diamond cubic Si [Fd-3m], Ge on Si's site next to interstitial N, charge 0, spin 1/2, about Cs symmetry, nucleus: Si with 4 Si at 2.33 to 2.36 Å, 3.73 Å from the atom with the most spin, mean of 2 alike
functional: r2SCAN on HSE06 geometries
remark: the isotropic part lacks core polarization
isotropic HFCC of ²⁹Si: -23.9 MHz
axial component b of the ²⁹Si hyperfine tensor (A∥ = a + 2b): -3.42 MHz